Computed values

[r2SCAN] Zn at the Σ11 (113)[1-10] symmetric tilt grain boundary in fcc Rh, one solute atom per 0.84 nm² (remark: this method missed its lab check): segregation energy from a substitutional site in bulk Rh (negative if bound) (most stable site) = -0.13 eV